Simulation summary

Within Boltzmann transport at a constant relaxation time (r2SCAN's bands fitted to HSE06's, with spin-orbit coupling), ordered GeSe0.875S0.125 in P-1 (temperature: 600, bands: hse06, doping: 19) is found to have a Seebeck coefficient with 10¹⁹ holes per cm³ at 600 K from the bands alone of 434 μV/K, a conductivity mass with 10¹⁹ holes per cm³ at 600 K of 0.96 mₑ, a complexity factor with 10¹⁹ holes per cm³ at 600 K of 1.9, a peak power factor with holes at 600 K for 10 fs of 22.0 μW/(cm K²), a peak power factor with holes at 600 K for 10 fs along the best axis of 29.8 μW/(cm K²) and a ratio of the best axis's peak power factor with holes at 600 K to the worst axis's at that doping of 1.9.
Within Boltzmann transport at a constant relaxation time (r2SCAN's bands fitted to HSE06's, with spin-orbit coupling), BaSe2S in P2_1 (temperature: 600, bands: hse06, doping: 19) is found to have a Seebeck coefficient with 10¹⁹ holes per cm³ at 600 K from the bands alone of 505 μV/K, a conductivity mass with 10¹⁹ holes per cm³ at 600 K of 1.78 mₑ, a complexity factor with 10¹⁹ holes per cm³ at 600 K of 1.7, a peak power factor with holes at 600 K for 10 fs of 24.8 μW/(cm K²), a peak power factor with holes at 600 K for 10 fs along the best axis of 37.6 μW/(cm K²) and a ratio of the best axis's peak power factor with holes at 600 K to the worst axis's at that doping of 2.4.
kesterite Ag2ZnGeS4 in I-4 (temperature: 600, bands: hse06, doping: 19) was studied in Boltzmann transport at a constant relaxation time (r2SCAN's bands fitted to HSE06's, with spin-orbit coupling), where its Seebeck coefficient with 10¹⁹ holes per cm³ at 600 K from the bands alone equals 542 μV/K, its conductivity mass with 10¹⁹ holes per cm³ at 600 K equals 1.48 mₑ, its complexity factor with 10¹⁹ holes per cm³ at 600 K equals 3.4, its peak power factor with holes at 600 K for 10 fs equals 46.0 μW/(cm K²), its peak power factor with holes at 600 K for 10 fs along the best axis equals 53.4 μW/(cm K²) and its ratio of the best axis's peak power factor with holes at 600 K to the worst axis's at that doping equals 1.7.
BiCuTe2 in P3m1 (temperature: 600, bands: hse06, doping: 19) was studied in Boltzmann transport at a constant relaxation time (r2SCAN's bands fitted to HSE06's, with spin-orbit coupling), where its Seebeck coefficient with 10¹⁹ holes per cm³ at 600 K from the bands alone equals 78 μV/K, its conductivity mass with 10¹⁹ holes per cm³ at 600 K equals 0.18 mₑ, its complexity factor with 10¹⁹ holes per cm³ at 600 K equals 6.7, its peak power factor with holes at 600 K for 10 fs equals 32.3 μW/(cm K²), its peak power factor with holes at 600 K for 10 fs along the best axis equals 41.3 μW/(cm K²) and its ratio of the best axis's peak power factor with holes at 600 K to the worst axis's at that doping equals 2.9.